compound & space group & system & functional & remark & result \\
\hline
triclinic FeB$_2$O$_4$ & P-1 & (0 1 1) facet, top layer B, then 2 O, from the bulk band edges & r2SCAN+U & - & ionisation energy 5.60 eV \\
monoclinic In$_7$GaO$_{12}$ & C2/c & vacant Ga site (Va$_{Ga}$) & r2SCAN with HSE06 band edges & further charges may be stable & number of unpaired electrons in the +2 charge state 1; number of unpaired electrons in the +1 charge state 2; number of unpaired electrons in the -2 charge state 1; number of unpaired electrons in the -3 charge state 0.00 \\
Y3Cu3Sb4 & I-43d & Sb vacancy, in the growth that favours it most & r2SCAN with HSE06 band edges & - & formation energy for E$_F$ in the middle of the band gap 2.62 eV \\
A15 Nb$_3$Te & - & (1 1 1) facet, top layer a half layer of Nb, then Te & r²SCAN & - & surface formation energy 1.85 J/m^2 \\